DFT results

Compound  Case  Functional  Remark  Bader charge on the attacked In atom [e]  Bader charge q(O) of the leaving atom [e]  Bader charge q of the O from the incoming molecule [e]  AIM charge on the hydrogen atom being transferred [e]
amorphous In2O3  reaction In-O + CH3OH → In-OCH3 + H-O of one molecule with one In-O bond, at one 2.12 Å bond picked for a low product, with the attacked In bonded to 6 O, and the leaving O to 4 In at angles of 94°, 94° and 115° to the bond, in the product  r2SCAN+rVV10  a learned potential made the glass; other bonds change too; the molecule splits at another bond first; the attacked bond doesn't fully break  1.96  -1.32  -1.22  0.63